When the dissociation of gaseous CHBr⁺ into CBr and H⁺ is calculated with ωB97M-V//ωB97X-D3(BJ) (remark: not checked against measurements), the ΔE of dissociation at 0 K is 7.91 eV.

We ran r2SCAN-D4//ωB97X-D3(BJ) on the gas-phase dissociative electron attachment e⁻ + AuMe(NH3) → Au(NH3) + CH3⁻ (remark: not checked against measurements) and found that its thermochemical threshold Eth(0 K) is 3.38 eV.

When L1₂-ordered Pt3Ag ((001) single crystal, in-plane transport perpendicular to [100], fully diffuse surface scattering (p = 0)) is calculated with r2SCAN + a Boltzmann size-effect model (remark: not checked against measurements; its bulk resistivity comes from a calculation that missed its lab check), the resistivity of a 5 nm wide square wire at 295 K is 26.3 micro-ohm cm, the resistivity of a 10 nm wide square wire at 295 K is 18.0 micro-ohm cm and the resistivity of a 20 nm wide square wire at 295 K is 13.5 micro-ohm cm.

We ran r2SCAN on a Ga atom (bonded to 6 O; 2.95 Å from the defect) at an O vacancy holding two H (charge +2; as one H on metal and a hydroxyl; the missing O was bonded to 3 Ga; nearest metals Ga at 2.0 Å, Ga at 2.2 Å, Ga at 2.6 Å, Ga at 3.2 Å and Ga at 3.4 Å) in amorphous In-Ga oxide (In:Ga = 1:5) (remark: such values missed their lab check; a learned potential made the glass) and found that its ⁷¹Ga NMR quadrupolar coupling parameter C_Q is -6.9 MHz and its electric-field-gradient (EFG) asymmetry η is 0.46.

When the reaction HfCp(NMe2)3 → Hf(C5H5)(NMe2)2* + NMe2* (HfCp(NMe2)3 = (cyclopentadienyl)tris(dimethylamido)hafnium) at a full inhibitor layer of pyrrole (bound by pyrrole → C4H4N* + ½ H2; 4.0 per nm²), less one molecule per cell, on bare Cu(111) (1.48 nm² cell) is calculated with rev-vdW-DF2//r2SCAN+rVV10 (remark: not checked against measurements; a surface atom is drawn up, over an unknown barrier; the inhibitors move aside, over an unknown barrier), the final-state energy with products adsorbed, relative to reactants at infinite separation is -0.16 eV.

When a (110)-oriented surface of TiN (titanium nitride) [Fm-3m] (N site 1.42 Å under the highest surface atom, stepped slab, 16.5 Å thick, 4.23 × 5.98 Å² cell) is calculated with r2SCAN (remark: r2SCAN probably overstates the clean faces' magnetism), the q_Bader is -1.72 e and the nearest N–Ti separation is 1.913 Å.

When a Ga atom (neighbours O at 1.84, 1.88 and 1.89 Å; H at 1.64 Å; nearest metal Zn at 3.08 Å; 1.64 Å from the defect) at an O vacancy holding one H (charge +1; as H on metal; the missing O was bonded to 1 In, 1 Ga and 1 Zn; nearest metals Ga at 1.8 Å, Zn at 2.0 Å, In at 2.5 Å, Zn at 3.3 Å and In at 3.8 Å) in amorphous 5:1:6 indium-gallium-zinc oxide is calculated with LAK ΔSCF on r2SCAN geometries (remark: not checked against measurements; a learned potential made the glass; without the cell's charged background, about 0.2 eV higher per unit of positive charge), the core-electron binding energy shift ΔCEBE of Ga 2p from the Ga mean in the defect-free film is 0.51 eV.

When an O atom (bonded to 2 Ga and 2 Zn; 2.91 Å from the defect) at interstitial H (charge -1; as a hydroxyl; nearest metals Zn at 2.3 Å, Ga at 2.3 Å, Ga at 2.5 Å, Ga at 3.2 Å and Zn at 3.3 Å) in amorphous gallium zinc oxide with an atomic Ga:Zn ratio of 1:1 is calculated with LAK on r2SCAN geometries (remark: such values missed their lab check; a learned potential made the glass; it may ionize in a larger cell; metals trap two of the electrons, and in HSE06 such forms are almost never as stable as charge +1; includes a lasting rearrangement of the glass), the electric quadrupole coupling constant C_Q of the O-17 nucleus is -1.39 MHz.

We ran rev-vdW-DF2 on CH3Br/γ-TiAl(110) (Al-terminated) and found that its change in zero-point energy upon adsorption is 0.02 eV, its net atoms-in-molecules (AIM) charge of the adsorbate is -0.04 e, its adsorption-induced work function change at a coverage of one adsorbate per 1.37 nm² is -0.39 eV and its top harmonic vibrational frequency of the adsorbed species is 3103 cm^-1.

We ran LAK on r2SCAN geometries on a Ga atom (neighbours O at 1.78, 1.80 and 1.86 Å; nearest metal Zn at 2.88 Å; 1.83 Å from the defect) at an O vacancy (charge +1; the missing O was bonded to 1 Ga and 3 Zn; nearest metals Ga at 1.8 Å, Zn at 1.9 Å, Zn at 2.1 Å, Zn at 2.6 Å and Ga at 3.1 Å) in amorphous In-Ga-Zn oxide (In:Ga:Zn = 1:3:6) (remark: a learned potential made the glass; this form is never the stable one in HSE06) and found that its spin-up minus spin-down s-electron count in the atomic PAW sphere is 0.029 electrons, its p component of the local spin magnetization in the PAW sphere is 0.050 electrons and its d-orbital spin population in the atom's PAW sphere is 0.021 electrons.

We ran PBEsol + Boltzmann transport with a constant mean free path on Ga (gallium) [Cmce] (at the r2SCAN equilibrium geometry, lattice constants ordered a < c < b) (remark: the same calculation in r2SCAN missed its lab check; a component's sign depends on the scattering that is assumed; so anisotropic that a polycrystal's value can lie far from the mean) and found that its 295 K ordinary Hall coeff. (low field, B along a, − for electrons, + for holes) is -3.18 ×10⁻¹⁰ m³/C, its low-field Hall coefficient R0 for H ∥ b at T = 295 K is 1.43 ×10⁻¹⁰ m³/C, its low-field ordinary Hall coefficient RH at 295 K for B ∥ c is 0.970 ×10⁻¹⁰ m³/C and its direction-averaged ordinary low-field Hall coefficient RH at 295 K (negative for electrons) is -0.260 ×10⁻¹⁰ m³/C.

When interstitial H in amorphous In-Zn oxide (In:Zn = 1:2) (156-atom sample no. 5) is calculated with HSE06 (relaxed in HSE06) (remark: a learned potential made the glass; the activation energy is too high, to judge by measurements), the activation energy for long-range migration out of the deepest trap site, charge +1 is 1.33 eV.